Computed values

Crystal	Symmetry	Case	Method	Lowest optical phonon at the zone centre (negative if imaginary) [cm⁻¹]
C15 HfZn2	Fd-3m	-	PET-MAD-S 1.6 (machine-learned potential)	97.59
rhombohedral YSc2InN4	R3m	-	PET-OMAD-S (machine-learned potential)	102.3
rhombohedral Ti3VO6	R3	-	MACE-MPA-0 (machine-learned potential)	128.2
CaF2-type CoSi2	-	+0.8% equibiaxial strain in (110)	GFN1-xTB (tight binding)	296.0